First-principles data

trigonal Ge2PbC3 (P3m1), B substitutional on Ge (site 2 of 2), on 1 of 8 sublattice sites by r²SCAN -> substitutional energy 0.28 eV
monoclinic AlGa3O6 (Cm), Si substitutional on Ga (site 3 of 3), on 1 of 9 sublattice sites by r²SCAN (remark: doubtful: it includes the strain energy of another functional's geometry) -> substitutional energy -0.03 eV
trigonal K2O (P-3), N substitutional on O (6-fold site), on 1 of 9 sublattice sites by MACE-MPA-0+D3(BJ) (machine-learned potential) -> substitutional energy 5.13 eV
orthorhombic IrTiO4 (Cmmm), Rh substitutional on Ir, on 1 of 4 sublattice sites by PET-OMAD-S (machine-learned potential) -> substitutional energy -0.17 eV
rock-salt SnP (Fm-3m), Ni substituting for P, 1 in 16 by PBEsol -> substitutional energy 0.44 eV
orthorhombic AlGaPAs (Pmm2), In substitutional on Al, on 1 of 8 sublattice sites by SevenNet-l3i5 (machine-learned potential) -> substitutional energy 0.76 eV
orthorhombic Ti3ZrSi8 (Amm2), Ga substitutional on Si (next to 4 Si and 4 Ti), on 1 of 24 sublattice sites by PET-OMat-S (machine-learned potential) -> substitutional energy 0.15 eV
MgCuAs (P4/nmm), Se substituting for As, 1 in 8 by PET-MAD-S 1.6 (machine-learned potential) -> substitutional energy -0.27 eV
zinc blende GaN, Se substitutional on N, on 1 of 16 sublattice sites by r²SCAN (remark: doubtful) -> substitutional energy 3.24 eV
trigonal Ta2HfC3 (P-3m1), W substitutional on Ta, on 1 of 8 sublattice sites by PBE -> substitutional energy 1.63 eV
GaAl2N3 (P3m1), O substituting for N (site 5 of 6), 1 in 24 by LDA (remark: doubtful: it includes the strain energy of another functional's geometry) -> substitutional energy 0.06 eV
spinel Ge3N4, In substitutional on Ge (4-fold site), on 1 of 12 sublattice sites by PBE -> substitutional energy 1.96 eV